According to r²SCAN, CrIr2Al8 [#71] has a (ρλ)_max (worst transport axis) of 271 ×10⁻¹⁶ Ω m². At the r²SCAN level, AgGa4Sn [#12] shows an unscreened free-carrier plasma energy ħω_p of 6.54 eV, a minimum unscreened plasma energy over polarizations of 5.80 eV, a lowest plasmon energy of 13.26 eV, a −Re(ε)/Im(ε) at a wavelength of 633 nm of 1.0, a total solar absorptance of an opaque surface of 20 % and a T_lum (film thickness 10 nm) of 12 %. According to r2SCAN+U, KPaVO4 [#74] has an energy above the convex hull of 157 meV per atom, a ρ of 5.78 g cm⁻³ and a DFT+SOC formation energy of -2.932 eV/atom. According to r2SCAN+rVV10, Ba2Ca2P2S [#139] has an in-plane (ab) hole effective mass of 1.7 m0 and a c-axis hole effective mass of 0.38 m0. According to r2SCAN+U+rVV10, CsYMnCl6 [#149] has an electron effective mass in the ab plane of 4.2 m0 and an electron effective mass along c of 24 m0. At the r²SCAN level, L10 MnPd shows a mean Bader effective charge Q_B of Mn of 0.77 e and a mean Bader effective charge Q_B of Pd of -0.77 e. According to r²SCAN, CsNa2TaO4 [#121] has a cell volume per atom of 18 Å^3/atom. At the r2SCAN+rVV10 level, NaCl-type strontium telluride shows an average QTAIM atomic volume of Sr of 20.6 Å³ and an average QTAIM atomic volume of Te of 53.4 Å³. According to r²SCAN, Eu3Rh4Al12 [P63/mmc] has a C_abs/V of a small sphere in water (400–700 nm) of 12 μm²/μm³ and a C_abs/V of a small sphere in water (700–1350 nm) of 5.7 μm²/μm³. According to r²SCAN, La2Rh3Pt [#166] has a N_5d(E_F) of La in states/(eV·La atom) of 0.41, a N_4f(E_F) of La in states/(eV·La atom) of 0.062, a N_4d(E_F) of Rh in states/(eV·Rh atom) of 0.56 and a N_5d(E_F) of Pt in states/(eV·Pt atom) of 0.35. According to r²SCAN, Ni15Al4Sn [P4/mmm] has a rigidity modulus of 96.4 GPa, a Young's modulus of 249 GPa, a negative ratio of transverse to axial strain of 0.29, a ρ of 8.14 g cm⁻³, an incompressibility K of 198 GPa and an A_U of 1.1. According to r2SCAN shifted to the HSE06 gap, rhombohedral potassium iodate has a long-wavelength refractive index of 1.89, an optical permittivity ε_opt of 3.58, a n at 589 nm of 1.95, a double refraction at long wavelengths of 0.183, a birefringence at a wavelength of 589 nm of 0.214 and a V-number of 19. In experiments on KIO3 (monoclinic), the refractive index is 1.828 (single crystal, at 589 nm, middle principal value).